DFT results

DFT-r2SCAN run on AuNaH2 (#166) finished: shear modulus = 8.9 GPa, Young's modulus = 24 GPa
DFT-r2SCAN run on Li2Gd2InSn (P-6m2) finished: shear modulus = 32.2 GPa, Young's modulus = 79 GPa
DFT-r2SCAN run on SnNa4S4 (#114) finished: shear modulus = 12 GPa, Young's modulus = 31 GPa
r2SCAN+rVV10 run on chalcopyrite CuTlSe2 finished: shear modulus = 19 GPa, Young's modulus = 52 GPa
DFT-r2SCAN run on ordered Sr0.5Ca0.5CO3 (#11) finished: shear modulus = 21 GPa, Young's modulus = 58 GPa
DFT-r2SCAN run on PdGdKO3 (#12) finished: shear modulus = 47.6 GPa, Young's modulus = 121 GPa
r2SCAN+rVV10 run on Ti3AlTlO8 (#166) finished: shear modulus = 34 GPa, Young's modulus = 87 GPa
DFT-r2SCAN run on Pt3B2 (#167) finished: shear modulus = 82 GPa, Young's modulus = 223 GPa
DFT-r2SCAN run on CoNiB (Fmmm) finished: shear modulus = 125 GPa, Young's modulus = 324 GPa
DFT-r2SCAN run on antiperovskite SnBa3O (#221) finished: shear modulus = 28 GPa, Young's modulus = 68 GPa
DFT-r2SCAN run on W3ScB4 (#25) finished: shear modulus = 206.9 GPa, Young's modulus = 497 GPa
DFT-r2SCAN run on GdHTe (#194) finished: shear modulus = 53.4 GPa, Young's modulus = 128 GPa
DFT-PBE run on In3Au2Mg3 (#123) finished: shear modulus = 14 GPa, Young's modulus = 37 GPa
r2SCAN+rVV10 run on NaO3 (#44) finished: shear modulus = 13 GPa, Young's modulus = 35 GPa
DFT-r2SCAN run on Zn4AgRh3 (#229) finished: shear modulus = 75 GPa, Young's modulus = 197 GPa
DFT-r2SCAN run on TlSr (#221) finished: shear modulus = 18.6 GPa, Young's modulus = 46 GPa
DFT-r2SCAN run on Al3ZrC3 (#187) finished: shear modulus = 144 GPa, Young's modulus = 346 GPa
DFT-r2SCAN run on NaLaTiO4 (P4/nmm) finished: shear modulus = 55 GPa, Young's modulus = 144 GPa
DFT-r2SCAN run on V2B3 (#63) finished: shear modulus = 253 GPa, Young's modulus = 590 GPa
DFT-r2SCAN run on ordered Ba0.5Sr0.5Ir2Ge2 (#123), treated as non-magnetic finished: shear modulus = 60 GPa, Young's modulus = 147 GPa
DFT-r2SCAN run on CdAg2Hf (#225) finished: shear modulus = 33 GPa, Young's modulus = 91 GPa
r2SCAN+U run on MnNaO2 (#14) finished: shear modulus = 54.1 GPa, Young's modulus = 130 GPa
r2SCAN+rVV10 run on SnHgCs2Po4 (#125) finished: shear modulus = 9 GPa, Young's modulus = 24 GPa
DFT-r2SCAN run on TaTiLaO6 (#149) finished: shear modulus = 58 GPa, Young's modulus = 153 GPa